Calculated properties

O segregant at the Σ11 (113)[1-10] STGB in fcc Cu, 0.85 nm² per solute atom / r²SCAN (remark: not checked against measurements) / energy change on moving the solute from an interstitial site in bulk Cu to its most stable site on either fracture surface: -1.95 eV
amorphous SiO2 surface bearing 4.1 OH groups per nm², reaction O-H* + Si(OEt)4 → O-Si(OEt)3* + EtOH (first ligand exchange), A = 1.45 nm² per surface cell / transition-state theory on r²SCAN+rVV10 (remark: this method missed its lab check on barriers; one patch of a glass that a learned potential made) / log10 k (s⁻¹) for barrier crossing from the adsorbed state, 100 °C: -4.6 / log10 k (s⁻¹) for barrier crossing from the adsorbed state, 200 °C: -0.9 / log10 k (s⁻¹) for barrier crossing from the adsorbed state, 300 °C: 1.4 / log10 k (s⁻¹) for barrier crossing from the adsorbed state, 400 °C: 3.1
protonolysis channel of the gas-phase TiF4 + HN(CH3)2 reaction leading to Ti(N(CH3)2)F3 + HF / PW6B95-D3(BJ)//ωB97X-D3(BJ) (remark: the same calculation in ωB97M-V missed its lab check on activation energies; the saddle lies below the separated products) / enthalpic barrier at 298 K from infinitely separated reactants along the singlet reaction path: 59.9 kJ mol⁻¹
reaction Ni(CH3N(CH3)CH2C(CH3)O)* → Ni* + CH3N(CH3)CH2C(CH3)O* on Ni-terminated δ-Ni2Si(100) (axes b < a < c) / rev-vdW-DF2 (remark: this method missed its lab check; no saddle, as the path falls straight to the products) / proposed-path barrier height above the adsorbed initial state: 0.40 eV
bare W(110) versus methylated amorphous SiO2 (SiOCH model) with 2.8 Si-CH3 per nm² and 1.4 OH per nm², initial uptake of bis(ethylcyclopentadienyl)ruthenium after the inhibitor bis(dimethylamino)dimethylsilane (100 Pa; a full layer wherever it stays), precursor pressure at the surface 10 Pa / transition-state theory on rev-vdW-DF2//r²SCAN+rVV10 (no better than guessing on published processes) (remark: this method missed its lab check on sticking probabilities; first steps on ideal surfaces, not a film's selectivity; one patch of a glass that a learned potential made; the slab may have a lower form; this approach missed its lab check on selectivity; uptake on SiOCH may be too high; uptake on W(110) may be too high) / log10[uptake rate on W(110) / uptake rate on SiOCH] at 150 °C: 14.9 / log10[uptake rate on W(110) / uptake rate on SiOCH] at 250 °C: 10.9 / log10[uptake rate on W(110) / uptake rate on SiOCH] at 350 °C: 8.3
an isolated pair of neutral He and Be atoms, lowest electronic state found, relative to the separate atoms / scalar-relativistic CCSD(T) (remark: not checked against measurements) / interaction energy at a separation of 0.05 Å: 1801.8 eV / interaction energy at a separation of 0.07 Å: 1173.6 eV / interaction energy at a separation of 0.1 Å: 724.4 eV / interaction energy at a separation of 0.125 Å: 527.8 eV / interaction energy at a separation of 0.15 Å: 404.0 eV / interaction energy at a separation of 0.2 Å: 260.7 eV
interstitial H at the coincidence interface of NiAl(110) with bcc Ta(110), A = 0.70 nm² per solute, coincidence lattice of 2:3 surface meshes, azimuthal rotation 0°, Ta strained by 0.1% and 0.1% / r²SCAN (remark: not checked against measurements; an idealized interface, with no sites tried inside the Ta; the conductor would break within itself first) / free-surface segregation energy (interstitial, bulk NiAl reference, solute on the NiAl fracture face, negative = binding): -1.19 eV
(111)-oriented SrF2 surface, ligand transfer F* + Al(CH3)3 → CH3* + AlF(CH3)2, which hands CH3 to a top Sr atom (originally bonded to 7 F), surface area of 1.29 nm² per cell / r²SCAN+rVV10 (remark: the ligand ends on another atom) / C-Sr distance in the product between the atoms that were meant to bond: 4.96 Å
o-HfO2 (Pca21, #29), O-site Se (Se_O), at the 4a Wyckoff position with 3 Hf + 1 O neighbours, average distance 2.21 Å / r²SCAN with HSE06 band edges (remark: a further charge may be stable) / q_max (stable charge states): 4 e / lowest stable charge state: 0.00 e
the reaction RuCl2(CO)3* + AlH3* → RuCl(CO)3* + AlH3Cl* on Ru(0001) / r²SCAN+rVV10//rev-vdW-DF2 (remark: the same calculation in rev-vdW-DF2 missed its lab check; the saddle has no imaginary mode on a rigid slab; the saddle is mainly another motion than the bond's breaking) / activation energy Ea (reference: reactants adsorbed separately): 0.29 eV
the gas-phase reaction Al(C2H5)2Cl → Al(C2H5)Cl + C2H5 / RPBE//PBE0-D3(BJ) (remark: not checked against measurements) / enthalpy of reaction at 298 K: 271.0 kJ mol⁻¹
dissociation of adsorbed AlH(CH3)I into adsorbed AlH(CH3) and an adsorbed I atom on Al-terminated γ-TiAl(110) / optB88-vdW//rev-vdW-DF2 (remark: this method puts whole depositions too far uphill) / reaction energy with each species adsorbed separately: 0.05 eV